First-principles data

MoCp2Cl2 adsorbed on Mo(110) precovered with 9.1 O per nm², simulation cell of 1.75 nm² in the surface plane
functional: RPBE//rev-vdW-DF2
remark: the same calculation in rev-vdW-DF2 missed its lab check on clean surfaces
energy of adsorption (negative = exothermic): -0.50 eV

amorphous TiSi2O6, reaction Si-O + NH3 → Si-NH2 + H-O of one molecule with one Si-O bond, mean over 3 typical bonds
functional: r2SCAN+rVV10
remark: this method missed its lab check on reaction energies; a learned potential made the glass; the search is unsure in glasses with a metal; at some sites the attacked bond doesn't fully break; at some sites it includes a lasting rearrangement of the glass
ΔE$_{rxn}$ (vs. free molecule + empty glass, negative = favourable): 0.68 eV